Computed values

When 2H-SiC is calculated with PBEsol, the ΔE (vs. P3m1 phase) is 2.12 meV/atom.